Computed values

Within r2SCAN with semicore states, an O atom (bonded to 2 Ga and 1 Zn at 1.79 to 1.95 Å) in non-crystalline In–Ga–Zn oxide with [In]:[Ga]:[Zn] = 1:3:6 (defect-free, quenched sample 8) (remark: such values missed their lab check; a learned potential made the glass) is found to have a quadrupole coupling C_Q of ¹⁷O of 3.95 MHz. Within r2SCAN on r2SCAN+rVV10 geometries, intact adsorbed HfCp(NMe2)3 on bare (111) slab of bixbyite-phase In2O3 (coverage 0.56 per nm²) (remark: at best metastable, as a reacted form is lower) is found to have a shift of the vacuum level by the adsorbate (relative to the adsorbate-free surface) of -0.71 eV.